Calculated properties

Task: estimate the phonons alone in r2SCAN, at 300 K result for CaMg₃Zn in P2₁/m, no. 11.
Answer: electron mean free path λ at room temperature (r2SCAN, with any SOC correction) 12.1 nm and resistivity due to electron-phonon scattering at room temperature 13.43 uOhm cm

Task: estimate the r2SCANh result for Pb₃Mg₃(TeO₆)(PO₄)₂ in P321, no. 150.
Answer: net spin moment 0.00 μB/atom